Simulation summary

When Rh growth on Rh(111) by thermal ALD, half-cycle A: Rh(acac)(CO)2, half-cycle B: H2O (doses: 10 Pa for 2 s then 100 Pa for 10 s, with 5 s purges, acac: acetylacetonate) is calculated with a mean-field microkinetic model on r²SCAN+rVV10//rev-vdW-DF2 (worse than guessing on published processes) (remark: this model missed its lab check; the model has no sink for the precursor's carbon, so any that stays limits growth; the slab's lower magnetic state isn't used; unlimited, CVD-like growth from an endless supply of gas, with solid C favoured), the net growth per cycle (GPC) of Rh at 400 °C is 20 atoms/nm².